Computed values

formula & system & functional & remark & monolayer thickness (from the uncoated surface's top atom to the molecules', not counting H) [Å] \\
\hline
bare rutile SnO2(110) & ordered monolayer of the phosphonic acid C7H9O3P (R-PO(OH)2 → RPO3H* + H*, R = benzyl, H* on a surface anion), 3.11 molecules per nm², 2 per cell & rev-vdW-DF2 & this kind of calculation missed its lab check; sensitive to the slab's thickness; a proton has passed between the heads, so the equation gives their average form & 5.8 \\
clean (100) facet of TiN & ordered monolayer of the alkyne C12H5F17 (R-C≡CH → RCC* + ½ H2, R = 1H,1H,2H,2H-perfluorodecyl), surface density 2.8 molecules per nm², 1 in each cell & rev-vdW-DF2 & this kind of calculation missed its lab check & 12.4 \\